Simulation summary

Calculations on the (010) surface of Ta3Mo2Rh (Cmmm) (6.7 Å film) with r2SCAN yield a density of states within about 0.2 eV of the Fermi energy of 0.951 states/eV per atom.
With r2SCAN, we obtain for a neutral Ti vacancy (next to 4 Mo, 4 Ni and 6 Ti) in Ti3MoNi2 (P4/mmm) (24-atom cell) a mean outward NN displacement Δr around the defect of 0.003 Å and a greatest distance moved by any host atom of 0.546 Å.
With PBEsol, we obtain for Ag2CdSnTe4 (I-42m) a calculated energy of the lowest unoccupied state relative to the highest occupied state of 0.000 eV.
With HSE12, we obtain for a (110) film of Zr3Fe2Rh (about 9 Å thick ({110} on the underlying cubic axes), with Ru for the outermost Fe) a calculated electronic band gap of 0.00 eV.
Calculations on Sc2Mn2CSi2(100) (I4/mmm) (d_slab = 7.5 Å) with PET-OMat-S (machine-learned potential) yield a γ_surf of 1.61 J/m².
With r2SCAN, we obtain for W3Mo (P4/nmm) a V/N of 15.8 Å^3/atom.
With PBEsol, we obtain for MgLa2Zn(110) (Fm-3m) (d_slab = 13.4 Å) a γ_surf of 0.86 J/m².
With HSE06, we obtain for HfTi3Si4 (Pmc2_1) a density of states within about 0.4 eV of the Fermi energy of 0.252 states/eV per atom.
With LDA, we obtain for a neutral S antisite on the Te site in SnGeSTe (Pm) (32 atoms per supercell) a calculated energy of the lowest unoccupied state relative to the highest occupied state of 0.120 eV.
With MS2, we obtain for a neutral Pb-site vacancy in Pb2SnSe2Te (P-3m1) (vs. pure elements, 24 atoms/cell) (remark: doubtful: it includes the strain energy of another functional's geometry) a defect formation energy of 1.22 eV.
With HSE06, we obtain for Se substituting for O (2-fold site) in IrCu2O5 (C2/c) (1 in 30) (remark: doubtful: it includes the strain energy of another functional's geometry) a substitutional energy of 2.30 eV.
With HSE06, we obtain for NaNiO2(010) (Pmmn) (d_slab = 9.0 Å) (remark: doubtful: it includes the strain energy of another functional's geometry) a γ_surf of -0.10 J/m².
With r²SCAN+SOC, we obtain for Na substituting for Nb in NbPt2 (Immm) (1 in 9) (remark: doubtful: it includes the strain energy of another functional's geometry) a substitutional energy of 2.98 eV.
With LDA, we obtain for Ca2Pb(100) (Pnma) (d_slab = 11.0 Å) an EA of 2.57 eV.
With r2SCAN, we obtain for YZr2Cu9 (R-3m) (remark: doubtful: the average over energy may be far from the value at the Fermi level itself, and can even change the other way) a density of states within about 0.4 eV of the Fermi energy of 0.653 states/eV per atom.
Calculations on ScZr2Au6 (C2/m) with vdW-DF3-opt2 yield a calculated electronic band gap of 0.00 eV.
Calculations on a neutral Sc-site vacancy in Sc6NbO12 (R-3) (38 atoms per supercell) with PBEsol yield a density of states within about 0.4 eV of the Fermi energy of 0.341 states/eV per atom.
Calculations on Pb substituting for Ta in 2H-TaSe2 (P63/mmc) (5.56% Pb) with rVV10 (remark: doubtful: the cells may differ in a second way, such as a distortion that only some of them made, so their differences needn't come from the stated change) yield a density of states within about 0.4 eV of the Fermi energy of 0.635 states/eV per atom.
Calculations on the (010) surface of NbW4Mo (Amm2) (9.5 Å film) with PET-OMat-S (machine-learned potential) yield a γ_surf of 3.58 J/m².
With LDA+U, we obtain for Mn substituting for Y in Y2C3N6 (C2/m) (25% Mn doping) a total spin moment ms of the cell of 4 μ_B and a max. atomic spin moment ms of 3.708 μ_B.
Calculations on pyrite-type MgTe2(110) (d_slab = 5.0 Å) with revTPSS yield an ionization energy of 5.09 eV.
Calculations on Pb substituting for Ta in TaNb2VN4 (Pmm2) (substituted fraction x = 1/4) with rSCAN (remark: doubtful: it includes the strain energy of another functional's geometry) yield a substitutional energy of 7.97 eV.
With r2SCAN, we obtain for Co substituting for Ni (site 1 of 4) in MgSc3Ni8 (Cm) (substituted fraction x = 1/24) (remark: doubtful) a total spin moment ms of the cell of 2.332 μ_B.
Calculations on Ag2CuSn (Pm) with r²SCAN+D3(BJ) (remark: doubtful) yield a density of states within about 0.4 eV of the Fermi energy of 0.242 states/eV per atom.
Calculations on ScZrBi (I4/mmm) with r2SCAN yield a density of states within about 0.4 eV of the Fermi energy of 0.921 states/eV per atom.
Calculations on Y4HfN5 (I4/m) with r²SCAN+SOC yield a density of states within about 0.2 eV of the Fermi energy of 0.136 states/eV per atom.
With PBEsol, we obtain for Zn substituting for Mg in SrCa3Mg (Pm-3m) (substituted fraction x = 1/6) a density of states within about 0.4 eV of the Fermi energy of 1.099 states/eV per atom.
Calculations on Hf substituting for Y (next to 2 Al and 6 Zn) in Y4Zn3Al (Pmmm) (substituted fraction x = 1/16) with MS1 (remark: doubtful: it includes the strain energy of another functional's geometry) yield a substitutional energy of 0.79 eV.
Calculations on Sc2TeSe(11-20) (P-6m2) (d_slab = 3.9 Å) with PBEsol yield a γ_surf of 0.59 J/m².
Calculations on MgCd2S2Se (Cm) with r2SCAN yield a V/N of 25.6 Å^3/atom.
With vdW-DF-cx, we obtain for Fe substituting for Pb (3-fold site) in minium (Pb3O4) (substituted fraction x = 1/12) (remark: doubtful: the moment doesn't fit the electron count, so bands are partly filled on this k-mesh) a total spin moment ms of the cell of 4.135 μ_B and a max. atomic spin moment ms of 3.484 μ_B.
With HSE06, we obtain for CaScSe2 (R-3m) (remark: doubtful: it includes the strain energy of another functional's geometry) an E_f of -1.94 eV per atom.